Calculated properties

HSE run on tetragonal ordered Cu3Ta0.5Nb0.5Se4 [P-4m2] finished: calculated band gap = 2.25 eV